- rhombohedral Mg7S2Se3Te2 in R3m, rhombohedral, under biaxial strain of -1% in the (0001) plane: DFT (r2SCAN) wavenumber of the lowest-lying optical phonon at the Brillouin zone centre (negative if imaginary) 24.27 1/cm
- hexagonal AgF3 (silver trifluoride) in P6322, hexagonal, at the lattice parameters of CuF3: MACE-MPA-0 (machine-learned potential) wavenumber of the lowest-lying optical phonon at the Brillouin zone centre (negative if imaginary) 110.4 1/cm
- monoclinic Sr2Ag3In in Cm, monoclinic, P = 3 GPa: PET-MAD-S 1.6 (machine-learned potential) wavenumber of the lowest-lying optical phonon at the Brillouin zone centre (negative if imaginary) 67.78 1/cm
- MgHg3RhNi in C2/m: MACE-MPA-0 (machine-learned potential) wavenumber of the lowest-lying optical phonon at the Brillouin zone centre (negative if imaginary) 25.93 1/cm
- ZrSi2C3 in Imm2, +3% uniaxial strain along [010]: DFT (r2SCAN) wavenumber of the lowest-lying optical phonon at the Brillouin zone centre (negative if imaginary) 181.2 1/cm
- hexagonal TaN (tantalum nitride) in P-62m, hexagonal, under biaxial strain of +1.6% in the (0001) plane: DFT (PBEsol) wavenumber of the lowest-lying optical phonon at the Brillouin zone centre (negative if imaginary) 145.1 1/cm
- orthorhombic Pt4AgTiCu4 in Pmmm, orthorhombic, under biaxial strain of -3% in the (100) plane: DFT (PBEsol) wavenumber of the lowest-lying optical phonon at the Brillouin zone centre (negative if imaginary) 47.08 1/cm
- rhombohedral SnSi9 in R3m, rhombohedral: DFT (PBEsol) wavenumber of the lowest-lying optical phonon at the Brillouin zone centre (negative if imaginary) 53.83 1/cm, κl,avg (300 K) 36.53 W m⁻¹ K⁻¹, basal-plane (⊥ c) lattice thermal conductivity at room temperature 48.28 W m⁻¹ K⁻¹, average κL at room temperature (isotopically pure) 39.09 W m⁻¹ K⁻¹